Computed values

Experimentally, InSb (F-43m) has a Knoop hardness of 2.19 GPa (zincblende, 300 K), a longitudinal speed of sound of 3.59 km/s (293 K), a transverse speed of sound of 1.91 km/s (293 K) and a Debye temperature of 202 K. According to RPBE+D3, InSb-I (remark: doubtful) has a hardness (Vickers, empirical estimate) of 2.906 GPa, a longitudinal wave velocity of the polycrystalline aggregate of 3.435 km/s, a v$_{t}$ (polycrystal) of 1.868 km/s and an elastic Debye temperature θ$_{D}$ of 188.6 K.